Simulation summary

With r2SCAN+rVV10, we obtain for a gain peak (mostly the antisymmetric deformation of CH3 bonded to O) in the infrared difference spectrum (after less before, reacting groups only, field normal to the surface, 20 cm-1 line width) of the step Hf-O-H* + Ti(OMe)4 → Hf-O-Ti(OMe)3* + MeOH (earlier: HfCl4 binds at O-H and loses Cl as HCl, then H2O replaces the grafted group's Cl with OH, releasing HCl (three times)) on hydroxylated α-cristobalite SiO2(101) (single silanols, 4.9 OH/nm²) (cell covering 1.6 square nanometres) (remark: not checked against measurements; the product may have lower forms) an infrared intensity gained (per cell, as that of one line of the same height) of 9.0 km/mol.

With r2SCAN meta-GGA, we obtain for an O atom (bonded to 4 In; 3.68 Å from the defect) at an O vacancy holding one H (charge -1; as H on metal; the missing O was bonded to 2 In and 2 Zn; nearest metals In at 1.7 Å, Zn at 1.9 Å, In at 2.1 Å, Zn at 2.4 Å and Ga at 3.4 Å) in InGaZnO4 (amorphous, quench rate = 3 K/ps) (remark: such values missed their lab check; a learned potential made the glass; it may ionize in a larger cell; metals trap two of the electrons, and in HSE06 such forms are almost never as stable as charge +1; the sign means little, as η is near 1) a quadrupole coupling C_Q of ¹⁷O of 1.52 MHz and a field-gradient asymmetry η of 0.96.